{"compound": "(110) facet of CuCl", "system": "ligand transfer Cl* + Hacac → acac* + HCl, which hands acac to a top Cu atom (originally bonded to 3 Cl), A = 1.60 nm² per surface cell", "method": "r2SCAN+rVV10", "remark": "the whole slab distorted, so it may not be the real surface", "r(O-Cu) at the TS, bond formed [Å]": 2.23, "r(H-Cl) at the TS, bond formed [Å]": 1.31, "H-O separation at the saddle point (bond broken in the reaction) [Å]": 2.17, "Cl–Cu separation at the saddle point (shortest of 3 bonds broken in the reaction) [Å]": 2.68, "Cl–Cu separation at the saddle point (longest of 3 bonds broken in the reaction) [Å]": 4.12, "lower bound for the TS imaginary mode (magnitude) [cm⁻¹]": 203}